Calculated properties

[r2SCAN meta-GGA] pyrite-type osmium diselenide: field gradient Vzz (Se) = 23.5 ×10²¹ V/m², field gradient's asymmetry (Se) = 0.00
[r2SCAN meta-GGA] Zr₅MnZn₄ in #123: states at the Fermi level per eV per atom of its element (Zr 4d) = 0.60, states at the Fermi level per eV per atom of its element (Mn 3d) = 0.88, states at the Fermi level per eV per atom of its element (Zn 3d) = 0.007
[r2SCAN meta-GGA] KCaHF2 in P4/mmm: quadrupole coupling size (Ca) = 1.76 MHz, highest NQR line (Ca) = 0.378 MHz, field gradient Vzz (H) = 0.48 ×10²¹ V/m², field gradient's asymmetry (H) = 0.00, quadrupole coupling size (H) = 0.033 MHz, highest NQR line (H) = 0.025 MHz
[r2SCAN meta-GGA] RuIrCu in #129: states at Fermi level with spin-orbit coupling = 0.72 per eV per atom, cohesive energy with spin-orbit coupling = 5.43 eV/atom
[r2SCAN meta-GGA] Rb₂CdP₂O₇ in #14: energy above hull = 0.0 meV/atom, cohesive energy = 4.76 eV/atom, density = 3.63 g/cm³
[r2SCAN meta-GGA] PbYbF7 in P21: energy of formation = -2.99 eV/atom
[r2SCAN meta-GGA] Gd₇LuO₁₂ in #24: effective density of valence states at 300 K = 4.6e+20 per cm³, distance to the next valence band of its spin = 0.00 eV, distance to the valence top of the other spin = 0.06 eV
[r2SCAN+U] CoScO₃ perovskite: elastic constant (C44) = 83.4 GPa, elastic constant (C55) = 163 GPa, elastic constant (C66) = 129 GPa